First-principles data

W2AgPt in Pmm2 by WC -> density of states within about 0.2 eV of the Fermi level 0.528 states/eV per atom, mean Fermi velocity 4.185 10⁵ m/s
Nb₃V₂CN₄ in Amm2 by LDA (VWN) -> density of states within about 0.2 eV of the Fermi level 0.425 states/eV per atom